DFT results

Formula, System, Method, Remark, Eigenvalue of A(²⁹Si) closest to zero [MHz], Intermediate-magnitude principal value of the ²⁹Si hyperfine tensor [MHz], Largest-magnitude principal value of the ²⁹Si hyperfine tensor [MHz]
4H-carborundum, "P_Si–Cl_C pair, 4H polytype, charge -1, spin 1/2, on the hexagonal site of C and the quasi-cubic site of Si, about C1 symmetry, nucleus: Si with 4 C at 1.88 to 1.90 Å, 2.67 Å from the atom with the most spin", HSE06, the isotropic part lacks core polarization, -0.78, -0.92, -6.64
diamond cubic elemental silicon, "Co_i–Sn_Si pair, charge +1, spin 1, about C2v symmetry, nucleus: Si with 3 Si at 2.34 to 2.37 Å, 1 Co at 2.49 Å and 1 Sn at 2.57 Å, 2.49 Å from the atom with the most spin, mean of 2 alike", HSE06, the isotropic part lacks core polarization, -5.10, -7.70, -8.56